Simulation summary

Within DFT-HSE06, AgCuY (110) [I4mm] (10.0 Å slab) is found to have a DOS near E_F (about ±0.2 eV) of 0.379 states/eV per atom.

Al₂Co₂NiPt (110) [P4mm] (7.9 Å slab) was studied in DFT-r2SCAN, where its DOS near E_F (about ±0.2 eV) equals 0.682 states/eV per atom, its degree of spin polarisation around E_F equals -27.99 % and its largest single-site spin moment (m_max) equals 1.831 μ_B.

InPtZr (110) [F4̄3m] (11.2 Å slab) was studied in DFT-PBEsol, where its DOS near E_F (about ±0.2 eV) equals 1.135 states/eV per atom.

Within AM05, Ge₂RhYZn (100) [I4̄m2] (8.0 Å slab) is found to have a DOS near E_F (about ±0.2 eV) of 0.465 states/eV per atom.

C₂MoTaV (112̄0) [R3m] (7.6 Å slab) was studied in DFT-HSE06, where its DOS near E_F (about ±0.2 eV) equals 0.443 states/eV per atom.

CuGa₂Pd₃ (110) [P4/mmm] (8.8 Å slab) was studied in DFT-HSE06, where its DOS near E_F (about ±0.2 eV) equals 0.295 states/eV per atom.

NiS₄V₂ (001) [C2/m] (5.2 Å slab) was studied in AM05, where its DOS near E_F (about ±0.2 eV) equals 0.816 states/eV per atom.

Within DFT-HSE06, a (110) slab of Ag₃Al₇ (slab thickness ca. 12 Å, Miller indices {551} referred to the underlying cubic lattice) is found to have a DOS near E_F (about ±0.2 eV) of 0.318 states/eV per atom.

Within r²SCAN+SOC, Ir₅Pt [P4/mmm] is found to have a DOS near E_F (about ±0.2 eV) of 0.981 states/eV per atom.

Within OFR2, La₄Sc [I4/mmm] is found to have a DOS near E_F (about ±0.2 eV) of 1.565 states/eV per atom.

Within optPBE-vdW, Mo₃Ti₄ (010) [Cm] (6.3 Å slab) is found to have a DOS near E_F (about ±0.2 eV) of 1.529 states/eV per atom.

Sn₂Ta (0001) [P6₄22] (12.3 Å slab) was studied in HSEsol+SOC, where its DOS near E_F (about ±0.2 eV) equals 0.510 states/eV per atom.

Within DFT-r2SCAN, GaOSc₃ (101̄0) [P6₃/mmc] (15.8 Å slab) is found to have a DOS near E_F (about ±0.2 eV) of 0.958 states/eV per atom.

Al₅Se₈ (001) [F4̄3m] (10.4 Å slab) was studied in HISS, where its DOS near E_F (about ±0.2 eV) equals 0.179 states/eV per atom.

A sheet of TaSe2 [P-6m2] (3 layers) was studied in GAM, where its DOS near E_F (about ±0.2 eV) equals 0.781 states/eV per atom.

Ga₂LaPdPt [P4/nmm] was studied in DFT-r2SCAN, where its DOS near E_F (about ±0.2 eV) equals 0.653 states/eV per atom.